Task: estimate the WC result for Na8TiSn3O12 [#5] (remark: doubtful: it includes the strain energy of another functional's geometry).
Answer: alloy formation enthalpy from the C2/c parent compounds Na2TiO3 and Na2SnO3 14.92 meV/atom

Q: What does PW91 give for Na8Ti3SnO12 [#5] (remark: doubtful: it includes the strain energy of another functional's geometry)?
A: The alloy formation enthalpy from the C2/c parent compounds Na2TiO3 and Na2SnO3 is 14.29 meV/atom.